## tetragonal Sc2SbN [P4/nmm]
HSE06 results
calculated SOC-corrected band gap: 0.00 eV

## RbBiIn2Br6 [R3]
r2SCAN+rVV10 results
mean atomic volume: 37.0 Å³ per atom

## rhombohedral sodium platinum arsenide (Na6PtAs2) [R-3m]
r2SCAN shifted to the HSE06 gap results
calculated offset of the absorption onset above the band gap: 0.44 eV
threshold energy for direct absorption of 10 per micrometer: 1.65 eV
ideal solar cell efficiency for a 0.5 μm thick absorber with direct absorption only: 11.1 %

## rhombohedral potassium neptunium oxide (K6NpO6) [R-3]
r²SCAN results
VB1–VB2 splitting in the spin channel of the VBM: 0.97 eV
energy spacing ΔE between the α- and β-spin valence-band tops: 0.91 eV